Calculated properties

PBEsol ΔSCF on r2SCAN+rVV10 geometries predicts that a surface Co atom (bonded to 7 Si, and to N of the adsorbate; 0.5 Å below the adsorbate-free surface's top heavy atom) beside intact adsorbed NH2 on clean CoSi2(111) surface with Si–Co–Si trilayer termination (coverage 0.91 × 10¹⁴ cm⁻²) (remark: its lab check passed, but had no case like this) has a Co 2p3/2 BE shift from the substrate signal of -0.18 eV.

RPBE ΔSCF on r2SCAN+rVV10 geometries predicts that a surface Co atom (bonded to H and 9 Co, and to Si of the adsorbate; 0.1 Å above the adsorbate-free surface's top heavy atom) beside reacted SiHMe3 (split into C3H9Si (on Co) and H (on Co)) on bare Co(0001) (coverage 1.19 per nm²) (remark: its lab check passed, but had no case like this; other products may be lower; about the mean of a spin-split line) has a Co 2p3/2 BE shift from the substrate signal of -0.17 eV.